[DFT-LDA] ZrO2 in Pca21, (100) surface, 10.5 Å film: ionisation energy = 7.64 eV
[PBEsol+U] layered perovskite LiLaTiO₄, (100) surface, 9.4 Å film: ionisation energy = 4.89 eV